hexafluorobutadiene adsorbed on bare Ti(0001), molecular adsorption, coverage 0.84 nm⁻²
functional: r2SCAN+rVV10
remark: the slab's magnetism is unchecked; the slab's magnetism is probably much exaggerated; at best metastable, as a reacted form is lower in r2SCAN+rVV10
shortest bond length between an F atom of the adsorbate and an Ti atom of the surface: 2.45 Å
largest C-F bond length change, adsorbed minus free molecule: 0.025 Å

Ruddlesden-Popper Sr3Ti2O7 supercell (2 f.u.) in which Pb replaces 1 of the Sr atoms, stress-free, space group P1, the ideal Ruddlesden-Popper cell's axes a ≤ b
functional: r2SCAN+rVV10
remark: not checked against measurements; includes local shifts around the defects
avg. Ti polar shift ∥ a: 0.004 Å
avg. Ti polar shift ∥ b: 0.042 Å
mean polar displacement Δ_Ti along c: 0.006 Å